Computed values

cubic PdLaP [F$\bar{4}$3m, cubic] / SCAN+rVV10 / conduction-band effective mass 0.49 m_0
Sr2Au3Ge [R-3m] / HSE06 hybrid DFT / density of states within about 0.2 eV of the Fermi energy 0.354 states/eV per atom / Hill shear modulus 22.74 GPa / VRH Young's modulus 61.10 GPa / second-order elastic constant C$_{11}$ 100.8 GPa / second-order elastic constant C$_{12}$ 48.22 GPa / second-order elastic constant C$_{13}$ 48.97 GPa
orthorhombic AlCuTi$_{2}$ [Pmmm, orthorhombic] / PET-OMAD-S (machine-learned potential) / mean atomic volume 14.7 Å^3/atom
ScZrIr2 [Cmmm] / GGA-PBEsol / frequency of the lowest Γ-point optical mode (negative values denote imaginary frequencies) 36.17 1/cm / electron-phonon coupling parameter 0.416 / electron mean free path (EMFP) at 300 K 10.96 nm